Calculated properties

At the transition-state theory on HSE06-D3(BJ)//r2SCAN+rVV10 level, the reaction [C4H9O3P]H* + Hf(NMe2)4 → [C4H9O3P]Hf(NMe2)3* + HNMe2 (Hf(NMe2)4 = tetrakis(dimethylamido)hafnium) at a full inhibitor layer of butylphosphonic acid (bound by BuPO3H2 + OH* → PC4H10O3* + H2O; 3.4 per nm²) on amorphous SiO2 with 4.1 OH per nm² (1.45 nm² cell, gas at 10 Pa) (remark: not checked against measurements; from a constrained structure, not a true saddle; one patch of a glass that a learned potential made; the slab has a lower form; the top may be a constrained point on the way into the layer; with estimated vibrations) shows an Arrhenius E_a of the reaction from the adsorbed state at 250 °C of 0.36 eV, a log10(k/s⁻¹) from the adsorbed state at 250 °C of 6.8 and a log10 of the reactive sticking probability at 250 °C of -6.5.

At the transition-state theory on r2SCAN+rVV10 level, the reaction C2H5S* + H2O → EtSH + OH* at a full inhibitor layer of ethanethiol (bound by EtSH → C2H5S* + ½ H2; 6.1 per nm²) on bare Cu(111) slab (at a gas pressure of 10 Pa, in a 1.48 nm² simulation cell) (remark: this method missed its lab check on layers' densities and losses; a lower path may exist) shows an Arrhenius E_a of the reaction from the adsorbed state at 250 °C of 0.84 eV, a log10 A (s⁻¹), reaction from the adsorbed state, 250 °C of 9.1, a log10(k/s⁻¹) from the adsorbed state at 250 °C of 1.0, a log10 of the backward rate constant (s⁻¹) at 250 °C of 12.8 and a log10 of the reactive sticking probability at 250 °C of -15.5.

According to transition-state theory on rev-vdW-DF2//r2SCAN+rVV10, the reaction SiMe3Cl → SiMe3* + Cl* (SiMe3Cl = chlorotrimethylsilane) on bare Mo(110) (1.12 nm² cell, gas at 10 Pa) (remark: this method missed its lab check on sticking probabilities) has an Arrhenius E_a of the reaction from the adsorbed state at 250 °C of 0.34 eV, a log10(k/s⁻¹) from the adsorbed state at 250 °C of 8.8, a log10 of the backward rate constant (s⁻¹) at 250 °C of -5.7 and a log10 of the reactive sticking probability at 250 °C of -1.2.

According to transition-state theory on r2SCAN+rVV10, the reaction [C8H17O3P]H* + MoCl5 → [C8H17O3P]MoCl4* + HCl at a full inhibitor layer of octylphosphonic acid (bound by OctPO3H2 + NH2* → PC8H18O3* + NH3; 4.3 per nm²) on a-Si₃N₄ surface bearing 4.3 NH₂ groups and 4.3 NH groups per nm² (at a gas pressure of 10 Pa, in a 1.16 nm² simulation cell) (remark: not checked against measurements; from a constrained structure, not a true saddle; its edge-sharing tetrahedra may be unusually reactive; one patch of a glass that a learned potential made; the products lie above the transition state; the slab has a lower form; with estimated vibrations) has an Arrhenius E_a of the reaction from the adsorbed state at 400 °C of 2.10 eV, a log10 A (s⁻¹), reaction from the adsorbed state, 400 °C of 10.7, a log10(k/s⁻¹) from the adsorbed state at 400 °C of -5.1 and a log10 of the reactive sticking probability at 400 °C of -18.6.

According to transition-state theory on HSE06-D3(BJ)//r2SCAN+rVV10, the reaction butanal → C4H7O* + H* (as an enolate) on amorphous HfO₂ with 6.7×10¹⁴ OH/cm² (at a gas pressure of 10 Pa, in a 1.19 nm² simulation cell) (remark: r2SCAN+rVV10 missed its lab check on sticking probabilities; one patch of a glass that a learned potential made) has an Arrhenius E_a of the reaction from the adsorbed state at 250 °C of 0.84 eV, a log10(k/s⁻¹) from the adsorbed state at 250 °C of 4.5, a log10 of the backward rate constant (s⁻¹) at 250 °C of 6.1 and a log10 of the site-normalised forward rate (s⁻¹) at 250 °C, reverse step neglected of 1.9.

At the transition-state theory on r2SCAN+rVV10 level, the reaction Ru(dmbd)(CO)3 → Ru(dmbd)(CO)2* + CO* (Ru(dmbd)(CO)3 = tricarbonyl(2,3-dimethylbutadiene)ruthenium) at a full inhibitor layer of 3-hexyne (bound by hexyne → C6H9* + ½ H2; 3.2 per nm²) on bare Ru(0001) slab (at a gas pressure of 10 Pa, in a 1.57 nm² simulation cell) (remark: not checked against measurements; with estimated vibrations) shows an Arrhenius E_a of the reaction from the adsorbed state at 250 °C of 1.87 eV, a log10 A (s⁻¹), reaction from the adsorbed state, 250 °C of 11.7, a log10(k/s⁻¹) from the adsorbed state at 250 °C of -6.2, a log10 of the backward rate constant (s⁻¹) at 250 °C of -6.4 and a log10 of the reactive sticking probability at 250 °C of -21.0.

According to transition-state theory on HSE06-D3(BJ)//r2SCAN+rVV10, the reaction MoO2Cl2 → MoO2Cl* + Cl* at a full inhibitor layer of aniline (bound by aniline → aniline*; 0.9 per nm²) on a-Al₂O₃ with 7.2 F/nm² (at a gas pressure of 10 Pa, in a 1.11 nm² simulation cell) (remark: not checked against measurements; from a constrained structure, not a true saddle; one patch of a glass that a learned potential made; the constraint may raise the top; the slab has a lower form; with estimated vibrations) has an Arrhenius E_a of the reaction from the adsorbed state at 400 °C of 0.69 eV, a log10(k/s⁻¹) from the adsorbed state at 400 °C of 8.1 and a log10 of the site-normalised forward rate (s⁻¹) at 400 °C, reverse step neglected of 2.7.

At the transition-state theory on rev-vdW-DF2//r2SCAN+rVV10 level, the reaction HfCp(NMe2)3 → C11H22HfN3* + H* (by C-H scission; HfCp(NMe2)3 = (cyclopentadienyl)tris(dimethylamido)hafnium) at a full inhibitor layer of methanesulfonic acid (bound by MeSO3H → CH3SO3* + ½ H2; 6.1 per nm²), less one molecule per cell, on bare W(110) slab (at a gas pressure of 10 Pa, in a 1.48 nm² simulation cell) (remark: not checked against measurements; a lower path may exist; the inhibitors move aside, over an unknown barrier; with estimated vibrations) shows an Arrhenius E_a of the reaction from the adsorbed state at 250 °C of 2.38 eV, a log10(k/s⁻¹) from the adsorbed state at 250 °C of -14.8, a log10 of the backward rate constant (s⁻¹) at 250 °C of 9.8 and a log10 of the reactive sticking probability at 250 °C of -28.1.